Simulation summary

Formula; Symmetry; Case; Functional; Remark; Result
vacancy-compensated Ca-doped Pca2₁ HfO2, Ca on 3.12% of cation sites and vacancies on 1.56% of O sites; -; epitaxial constraint: polar phase (001), biaxial strain +2%, orientation of lowest energy for this phase, 1 SQS, Hf31CaO63; r2SCAN+rVV10; -; "mean qB(Ca) 1.58 e; mean qB(Hf) 2.73 e; mean qB(O) -1.37 e"
perovskite SrTiO3 with 4 Ba for Sr in 8 formula units; -; one quasi-random cell, (111) film at +2% biaxial strain, space group Cc, pseudocubic axes a ≤ b ≤ c; GGA-PBEsol; "not checked against measurements; for one orientation of the dopants"; "unit-cell edge length a 3.979 Å; unit cell parameter b 3.985 Å; lattice constant c 3.985 Å; cell volume divided by the number of formula units 63.17 Å^3; mean metal–anion–metal bridging angle between octahedra 171.4 deg; maximum lattice angle deviation from 90° 1.1 deg"
wurtzite AlN alloyed with Gd at 8.33% of the cation sites; -; (0001) film under 0% biaxial strain, one quasirandom Al44Gd4N48 supercell, lowest of the unconstrained polarization-reversal paths found, 48 f.u. reversed; r2SCAN+rVV10; not checked against measurements; barrier height for polarization switching 71.7 meV per formula unit
reaction C6H6* → cyclo[CCHCHCHCHCH]* + H* on Si-terminated C54-TiSi2(111) precovered with 18.4 Si per nm²; -; periodic surface cell of 1.36 square nanometres; harmonic transition-state theory on rev-vdW-DF2; "this method missed its lab check on clean surfaces' barriers; the surface itself rearranges; the layer rearranges into a lower form than its reference; the layer is metastable; only an estimate, as no saddle converged"; log10 of the fraction of gas-phase collisions with the surface that lead to reaction at 300 °C -1.4
gas-phase ion-pair formation e⁻ + ZrCl3(dmp) → ZrCl3⁻ + dmp⁺ (rearranged) + e⁻; -; dmp: 3-dimethylaminopropyl; PBE0-D3(BJ)//ωB97X-D3(BJ); "not checked against measurements; a ground state's spin is unsure"; 0 K thermochemical limit for the reaction 7.39 eV
neutral As atom interacting with a second neutral As atom in vacuum; -; lowest potential curve found, separated-atom asymptote set to zero; scalar-relativistic LDA; not checked against measurements; interatomic potential at 2 Å -5.192 eV
gas-phase ion-pair formation e⁻ + CrMe2 → CrMe⁺ + CH3⁻ + e⁻; -; -; r2SCAN-D4//ωB97X-D3(BJ); not checked against measurements; 0 K thermochemical limit for the reaction 9.59 eV
gas-phase reaction ZrCl3(OiPr) → ZrCl3 + OiPr; -; -; ωB97M(2)//PBE0-D3(BJ); not checked against measurements; BDE at 298 K 501.1 kJ/mol
gas-phase dissociative electron attachment e⁻ + YMe3 → YMe2 + CH3⁻; -; -; ωB97M-V//ωB97X-D3(BJ); not checked against measurements; 0 K thermochemical limit for the reaction 2.83 eV
ScCl3 on Al/Sc-terminated Al3Sc(111) with 10.3 preadsorbed Sc atoms per nm²; -; periodic surface cell of 1.16 square nanometres; rev-vdW-DF2; it may split as it lands; "nearest-neighbour distance from adsorbate Sc to surface Sc 2.90 Å; smallest bond length between Cl of the adsorbate and Sc of the surface 2.48 Å; Sc–Cl bond length in the adsorbate 2.49 Å"
Pt; Fm-3m, #225; free-standing 1.36 nm thick (111) film, 6 monolayers, 300 K, transport along [10-1]; PBEsol + non-self-consistent spin-orbit coupling; not checked against measurements; "ballistic conductance per unit width at E − EF = -0.2 eV 30.7 G₀/nm; ballistic conductance per unit width at E − EF = -0.1 eV 29.3 G₀/nm; ballistic conductance per unit width at E − EF = +0.1 eV 24.6 G₀/nm; ballistic conductance per unit width at E − EF = +0.2 eV 22.6 G₀/nm"
Ti-doped polar orthorhombic HfO2 (Pca2₁) with Ti on 6.25% of cation sites; -; no applied stress, random alloy modelled by one Hf30Ti2O64 SQS, single-domain, axis convention: 1 the longest axis, 3 parallel to P on the fluorite-referenced branch; r2SCAN+rVV10; not checked against measurements; "elastic constant C44 96 GPa; elastic constant C55 93 GPa; elastic constant C66 138 GPa"
pristine W(110); -; inhibitor layer of octylphosphonic acid (bound by OctPO3H2 → PC8H18O3* + ½ H2), 1.48 nm² periodic slab model; RPBE//r2SCAN+rVV10; "r2SCAN+rVV10 missed its lab check on layers' densities and losses; its electronic state is in doubt"; "reaction energy per molecule for raising the grafting density from 4.7 to 5.4 nm⁻² 1.75 eV; reaction energy per molecule for raising the grafting density from 5.4 to 6.1 nm⁻² 5.82 eV"
a-HfO2, surface OH number density = 6.7 per nm²; -; etch step *Hf + *OH + HBr(g) → *Hf-Br + H2O(g) (HBr turning OH into H2O), in-plane supercell area: 1.19 nm2; rev-vdW-DF2//r2SCAN+rVV10; "not checked against measurements; no saddle was found; one patch of a glass that a learned potential made; the barrier from the intact adsorbed state is unknown"; overall barrier including desorption (largest rise from any state to a later one) 0.53 eV
SnBr3 → SnBr2 + Br (gas phase); -; -; PBE0-D3(BJ)//ωB97X-D3(BJ); not checked against measurements; BDE at 0 K 1.54 eV
near-interface O vacancy in HfO2/Si(001); -; depth 0.3 Å in a-HfO2 from interface 1, top Si(001) face/HfO2, site bound to 2 Si and 1 Hf; r²SCAN; "one site in one model; the defect moves or rebonds away from this site; a nearby site is lower; a lower structure may be missing; the same calculation in HSE06 missed its lab check"; effective correlation energy U_eff at charge state +1 -0.27 eV
reconstructed hydroxylated (0001) surface of hexagonal La2O3, carrying OH groups, following adsorption of 6.7 HF per nm²; -; removal of one surface atom as LaF3(g), in-plane supercell area: 1.20 nm2; rev-vdW-DF2//r2SCAN+rVV10; "not checked against measurements; a rebuilt layer, which a real surface needn't reach; an upper bound"; ΔE_rem (minimum over sites found, any ligands supplied by the surface) 5.22 eV
aqueous Si–N bond cleavage by H3PO4 at a SiH-NH corner site of the Si4(NH)6 cage model of silicon nitride (other corners H-terminated); -; 1 M etchant, +3 explicit H2O, direct reaction, no adduct formed; LC-ωPBE-D3(BJ)/SMD//B3LYP-D4; "this method missed its lab check; the change with temperature is unreliable; ωB97M-V's Si-N barriers are far below those from measured etch rates"; "log10 of the Eyring rate constant per bond (s⁻¹) at 80 °C and 1 M etchant 10.5; log10 of the Eyring rate constant per bond (s⁻¹) at 160 °C and 1 M etchant 9.5"
adsorbate-free Ge0.875Sn0.125(001)-(2×1) with its in-plane lattice constrained to that of Ge (−1.9%); -; reaction SiH2Cl2(g) → SiHCl2* + H* (dissociative adsorption) at the two atoms of one dimer (bare Ge and bare Ge), 2.56 nm² simulation cell; transition-state theory on rev-vdW-DF2//r2SCAN+rVV10; "r2SCAN+rVV10 missed its lab check on barriers; one random arrangement of the alloy"; "log10 r (r in s⁻¹ per free site), from the gas phase at 1 Torr and 300 °C -1.4; log10 r (r in s⁻¹ per free site), from the gas phase at 1 Torr and 400 °C -1.0; log10 r (r in s⁻¹ per free site), from the gas phase at 1 Torr and 500 °C -0.7; log10 k (s⁻¹) for barrier crossing from the adsorbed state, 300 °C 6.9; log10 k (s⁻¹) for barrier crossing from the adsorbed state, 400 °C 7.6; log10 k (s⁻¹) for barrier crossing from the adsorbed state, 500 °C 8.2"
layered hexagonal AlN co-doped with 16.7 cat% Mg and 16.7 cat% Zr, held flat; -; 0 GPa, Al32Mg8Zr8N48 quasirandom supercell, single configuration; r2SCAN+rVV10; the same calculation in HSE06 missed its lab check; computed bandgap energy (counting any defect levels) 1.23 eV
CH2C(C)C(CHC)CHCHCC(ads) on Ru(10-11); -; -; rev-vdW-DF2; this method missed its lab check; E_form using CH4 gas and H2 gas as references 9.01 eV
aqueous [Hf(C3H2O4)(OH)4]²⁻; -; "octahedral, singlet, ligand bound by 2 carboxyl O; ligand, in any protonation state: malonate"; B3LYP-D4/C-PCM with no outer waters; -; "O–H bond length for the most positively charged H 0.966 Å; zero-point vibrational energy (ZPVE) 265.9 kJ/mol; co-ordination number of the hafnium centre 6"
the gas-phase dissociation ZrCl2Br2⁻ → ZrClBr2 + Cl⁻; -; -; ωB97M-V//ωB97X-D3(BJ); not checked against measurements; ΔE_diss(0 K) 3.07 eV
α-cristobalite SiO2(101) with 4.9 single silanols per nm²; -; "etch step (*O)2(*S)SiF + HF(g) + H2O(g) → (*O)(*S)SiF2 + *OH + H2O(g) (HF breaking the Si-O back bond, with H2O as the proton's relay; S in place of one of the site's O neighbours), 1.63 nm² cell"; transition-state theory on rev-vdW-DF2//r2SCAN+rVV10; "r2SCAN+rVV10 missed its lab check on barriers; the products lie above the transition state"; "log10 k (k in s⁻¹) at 25 °C, starting from the adsorbed state -8.7; log10 k (k in s⁻¹) at 250 °C, starting from the adsorbed state -0.1; log10 k (k in s⁻¹) at 600 °C, starting from the adsorbed state 4.5"